Calculated properties

gas-phase dissociative ionization e⁻ + AlH(OSiMe3) → AlH⁺ + OSiMe3 + 2 e⁻
functional: ωB97M-V//ωB97X-D3(BJ)
remark: not checked against measurements
0 K thermochemical limit for the reaction: 12.31 eV

F⁺ fragment ion production via e⁻ + RuF(CO)₂ → Ru(CO)₂ + F⁺ + 2e⁻ in the gas phase
functional: B2GP-PLYP-D3(BJ)//ωB97X-D3(BJ)
remark: not checked against measurements
0 K thermochemical limit for the reaction: 21.94 eV

gas-phase ion-pair formation e⁻ + Nb(O)Me → NbO⁺ + CH3⁻ + e⁻
functional: r²SCAN-D4//ωB97X-D3(BJ)
remark: not checked against measurements
0 K thermochemical limit for the reaction: 10.05 eV

gas-phase dissociative ionization e⁻ + GeH3Et → GeH2Et⁺ + H + 2 e⁻
functional: B2GP-PLYP-D3(BJ)//ωB97X-D3(BJ)
remark: not checked against measurements
0 K thermochemical limit for the reaction: 10.65 eV

gas-phase ion-pair formation e⁻ + AgCl(PMe3) → AgCl⁻ + PMe3⁺ + e⁻
functional: r²SCAN-D4//ωB97X-D3(BJ)
remark: not checked against measurements
0 K thermochemical limit for the reaction: 7.91 eV

gas-phase dissociative attachment (e + GaF₂(OH) → OH + GaF₂⁻)
functional: PBE0-D3(BJ)//ωB97X-D3(BJ)
remark: not checked against measurements
0 K thermochemical limit for the reaction: 1.27 eV

gas-phase dissociative electron attachment e⁻ + SiMe3(nPr) → SiMe3⁻ + nPr
functional: CCSD(T)//ωB97X-D3(BJ)
remark: not checked against measurements
0 K thermochemical limit for the reaction: 2.90 eV

the gas-phase dissociative ionization e⁻ + Ga(SH)3 → Ga(SH)2 + SH⁺ + 2 e⁻
functional: PBE0-D3(BJ)//ωB97X-D3(BJ)
remark: not checked against measurements
0 K thermochemical limit for the reaction: 13.76 eV

gas-phase dissociative electron attachment e⁻ + NEtMe2 → (CH3)2NCHCH3⁻ + H, parent molecule: ethyldimethylamine
functional: PBE0-D3(BJ)//ωB97X-D3(BJ)
remark: not checked against measurements
0 K thermochemical limit for the reaction: 4.16 eV

H atom elimination from SiHClI₂ upon gas-phase electron capture to leave the SiClI₂⁻ anion
functional: B2GP-PLYP-D3(BJ)//ωB97X-D3(BJ)
remark: not checked against measurements
0 K thermochemical limit for the reaction: 0.44 eV

the gas-phase dissociative ionization e⁻ + InF2(NH2) → InF(NH2)⁺ + F + 2 e⁻
functional: CCSD(T)//ωB97X-D3(BJ)
remark: not checked against measurements
0 K thermochemical limit for the reaction: 12.46 eV

gas-phase dissociative electron attachment e⁻ + BH2(OtBu) → BH(OtBu)⁻ + H
functional: CCSD(T)//ωB97X-D3(BJ)
remark: not checked against measurements
0 K thermochemical limit for the reaction: 4.30 eV